{"formula": "Ac3Al4Sn2", "sg": "C2/m, no. 12", "xc": "r²SCAN", "Ac 6d PDOS at E_F (states/eV/Ac atom)": 0.60, "Ac 5f PDOS at E_F (states/eV/Ac atom)": 0.060, "Al 3p PDOS at E_F (states/eV/Al atom)": 0.14, "Sn 5s PDOS at E_F (states/eV/Sn atom)": 0.012, "Sn 5p PDOS at E_F (states/eV/Sn atom)": 0.093}
{"formula": "Ni3Rh2Te8", "sg": "C2/m, no. 12", "xc": "r²SCAN", "mean Bader atomic volume of nickel [Å3]": 12.4, "mean Bader atomic volume of rhodium [Å3]": 17.9, "mean Bader atomic volume of tellurium [Å3]": 27.2}
{"formula": "C4H8Cl4O2Te", "sg": "Cmcm, no. 63", "xc": "r2SCAN+rVV10", "carbon electric field gradient (V_zz) [×10²¹ V/m²]": 4.38, "C quadrupolar asymmetry parameter η_Q": 0.24, "oxygen electric field gradient (V_zz) [×10²¹ V/m²]": -17.9, "O quadrupolar asymmetry parameter η_Q": 0.76, "modulus of the oxygen nuclear quadrupole coupling e²Qq/h [MHz]": 11.1, "highest NQR transition frequency for O [MHz]": 3.05}
{"formula": "LaNiPdGa", "sg": "R3m, no. 160", "xc": "r²SCAN", "incompressibility [GPa]": 91}